DFT results

Crystal; Case; Theory; Remark; Result
glassy InGaZnO4; "Zn atom (neighbours O at 1.96, 1.97, 1.97 and 2.08 Å; H at 1.73 Å; nearest metal Zn at 2.79 Å; 1.73 Å from the defect) at interstitial H (charge 0; as H on metal; nearest metals Zn at 1.7 Å, Zn at 1.8 Å, In at 2.4 Å, Zn at 2.5 Å and In at 3.2 Å)"; HSE06 on r2SCAN geometries; "a learned potential made the glass; this form is never the stable one in HSE06"; "net s spin on the atom (in its PAW sphere) -0.009 electrons; net p spin on the atom (in its PAW sphere) 0.001 electrons; net d spin on the atom (in its PAW sphere) 0.056 electrons"
In-Zn-O in the amorphous phase (In:Zn at. ratio 2:1); "O atom (neighbours In at 2.07 Å (which has 5 O), In at 2.07 Å (4 O), In at 2.25 Å (5 O); 2.17 Å from the defect) at an O vacancy holding one H (charge 0; as H on metal; the missing O was bonded to 4 In; nearest metals In at 2.0 Å, In at 2.2 Å, In at 2.2 Å, In at 2.7 Å and Zn at 3.6 Å)"; r²SCAN; "a learned potential made the glass; it may ionize in a larger cell; this form is never the stable one in HSE06"; "net s spin on the atom (in its PAW sphere) 0.007 electrons; net p spin on the atom (in its PAW sphere) 0.072 electrons"
Ga-Zn-O in the amorphous phase (Ga:Zn at. ratio 1:1); "Zn atom (neighbours O at 1.88, 1.99 and 2.38 Å; nearest metal Ga at 3.11 Å; 1.89 Å from the defect) with the most spin in its sphere at an O vacancy (charge +1; the missing O was bonded to 1 Ga and 3 Zn; nearest metals Zn at 1.9 Å, Zn at 2.0 Å, Zn at 2.1 Å, Ga at 2.1 Å and Ga at 3.2 Å)"; HSE06 on r2SCAN geometries; "a learned potential made the glass; this form is never the stable one in HSE06"; "net s spin on the atom (in its PAW sphere) 0.083 electrons; net p spin on the atom (in its PAW sphere) 0.051 electrons; net d spin on the atom (in its PAW sphere) 0.003 electrons"
amorphous In-Ga-Zn oxide (In:Ga:Zn = 1:3:6); "Zn atom (neighbours O at 2.00, 2.02 and 2.06 Å; nearest metal Zn at 2.72 Å; 2.1 Å from the defect) at an O vacancy (charge +1; the missing O was bonded to 1 Ga and 3 Zn; nearest metals Zn at 1.8 Å, Zn at 2.1 Å, Zn at 2.3 Å, Ga at 2.7 Å and Zn at 2.9 Å)"; LAK on r2SCAN geometries; "a learned potential made the glass; this form is never the stable one in HSE06"; "net s spin on the atom (in its PAW sphere) 0.070 electrons; net p spin on the atom (in its PAW sphere) 0.060 electrons; net d spin on the atom (in its PAW sphere) 0.001 electrons"
amorphous In-Ga-Zn oxide (In:Ga:Zn = 1:3:2); "Ga atom (neighbours O at 1.81, 1.83 and 1.84 Å; nearest metal Ga at 2.77 Å; 1.84 Å from the defect) with the most spin in its sphere at an O vacancy (charge +1; the missing O was bonded to 1 In and 2 Ga; nearest metals Ga at 1.8 Å, Ga at 1.8 Å, In at 2.5 Å, Ga at 3.0 Å and Zn at 3.2 Å)"; HSE06 on r2SCAN geometries; "a learned potential made the glass; this form is never the stable one in HSE06"; "net s spin on the atom (in its PAW sphere) 0.053 electrons; net p spin on the atom (in its PAW sphere) 0.095 electrons; net d spin on the atom (in its PAW sphere) 0.018 electrons"
amorphous Ga-Zn oxide (Ga:Zn = 2:1); "O atom (neighbours Ga at 1.82 Å (which has 4 O), Ga at 1.89 Å (3 O), Zn at 1.99 Å (4 O); 2.87 Å from the defect) at an O vacancy holding one H (charge 0; as H on metal; the missing O was bonded to 2 Ga and 1 Zn; nearest metals Ga at 1.8 Å, Ga at 2.1 Å, Zn at 2.4 Å, Ga at 3.6 Å and Ga at 3.6 Å)"; r²SCAN; "a learned potential made the glass; it may ionize in a larger cell; this form is never the stable one in HSE06"; "net s spin on the atom (in its PAW sphere) 0.013 electrons; net p spin on the atom (in its PAW sphere) 0.035 electrons"
Ga-Zn-O in the amorphous phase (Ga:Zn at. ratio 1:5); "H atom (neighbours Zn at 1.60 Å (which has 3 O), Zn at 1.70 Å (3 O); nearest O at 2.72 and 2.73 Å) at an O vacancy holding one H (charge 0; as H on metal; the missing O was bonded to 4 Zn; nearest metals Zn at 1.7 Å, Zn at 2.1 Å, Zn at 2.2 Å, Zn at 2.7 Å and Ga at 3.2 Å)"; HSE06 on r2SCAN geometries; "a learned potential made the glass; it may ionize in a larger cell; this form is never the stable one in HSE06"; net s spin on the atom (in its PAW sphere) 0.014 electrons
Ga-Zn-O in the amorphous phase (Ga:Zn at. ratio 1:2); "Zn atom (neighbours O at 1.88, 1.92 and 2.05 Å; nearest metal Zn at 2.66 Å; 2.2 Å from the defect) at an O vacancy (charge +1; the missing O was bonded to 1 Ga and 2 Zn; nearest metals Ga at 1.9 Å, Zn at 2.2 Å, Zn at 2.3 Å, Zn at 3.3 Å and Zn at 3.4 Å)"; r²SCAN; "a learned potential made the glass; this form is never the stable one in HSE06"; "net s spin on the atom (in its PAW sphere) 0.005 electrons; net p spin on the atom (in its PAW sphere) 0.008 electrons; net d spin on the atom (in its PAW sphere) 0.008 electrons"
a-InGaZnO (In:Ga:Zn = 4:1:1); "O atom (neighbours Zn at 1.93 Å (which has 4 O), In at 2.11 Å (5 O), In at 2.14 Å (5 O); H at 2.25 Å; 2.25 Å from the defect) at interstitial H (charge 0; as H on metal; nearest metals Zn at 1.7 Å, In at 2.5 Å, In at 2.7 Å, Zn at 2.9 Å and In at 3.1 Å)"; r²SCAN; "a learned potential made the glass; the structure isn't a minimum in HSE06; this form is never the stable one in HSE06"; "net s spin on the atom (in its PAW sphere) 0.007 electrons; net p spin on the atom (in its PAW sphere) 0.160 electrons"
Ga-Zn-O in the amorphous phase (Ga:Zn at. ratio 5:1); "Ga atom (neighbours O at 1.81, 1.84 and 1.86 Å; nearest metal Ga at 2.73 Å; 1.86 Å from the defect) with the most spin in its sphere at an O vacancy holding one H (charge 0; as H on metal; the missing O was bonded to 2 Ga and 1 Zn; nearest metals Ga at 1.8 Å, Ga at 2.0 Å, Zn at 2.4 Å, Ga at 3.1 Å and Ga at 3.1 Å)"; LAK on r2SCAN geometries; "a learned potential made the glass; this form is never the stable one in HSE06"; "net s spin on the atom (in its PAW sphere) 0.052 electrons; net p spin on the atom (in its PAW sphere) 0.090 electrons; net d spin on the atom (in its PAW sphere) 0.017 electrons"
amorphous In-Ga-Zn oxide (In:Ga:Zn = 1:2:1); "Zn atom (neighbours O at 1.86, 1.87 and 1.94 Å; nearest metal Zn at 2.78 Å; 2.64 Å from the defect) at interstitial H (charge 0; as H on metal; nearest metals Zn at 1.7 Å, Zn at 2.6 Å, Ga at 2.9 Å, Ga at 3.2 Å and Zn at 3.3 Å)"; LAK on r2SCAN geometries; "a learned potential made the glass; the structure isn't a minimum in HSE06; this form is never the stable one in HSE06"; "net s spin on the atom (in its PAW sphere) -0.005 electrons; net p spin on the atom (in its PAW sphere) -0.004 electrons; net d spin on the atom (in its PAW sphere) 0.003 electrons"
a-InGaZnO (In:Ga:Zn = 10:1:1); "In atom (neighbours O at 2.06, 2.08, 2.11, 2.11 and 2.25 Å; nearest metal In at 3.20 Å; 5.09 Å from the defect) at an O vacancy (charge +1; the missing O was bonded to 3 In and 1 Ga; nearest metals Ga at 1.9 Å, In at 2.3 Å, In at 2.5 Å, In at 2.8 Å and In at 3.5 Å)"; r²SCAN; "a learned potential made the glass; this form is never the stable one in HSE06"; "net s spin on the atom (in its PAW sphere) 0.004 electrons; net p spin on the atom (in its PAW sphere) 0.003 electrons; net d spin on the atom (in its PAW sphere) 0.001 electrons"